DFT results

amorphous InGaZnO4 (cooled at 3 K/ps), Zn atom (bonded to 4 O; 2.66 Å from the defect) at interstitial H (charge -1; as H on metal; nearest metals Ga at 1.6 Å, Zn at 1.8 Å, Zn at 2.5 Å, Ga at 2.6 Å and Zn at 2.7 Å); LAK on r2SCAN geometries (remark: such values missed their lab check; a learned potential made the glass; usually not the lowest form at this charge); ⁶⁷Zn C_Q: -27.5 MHz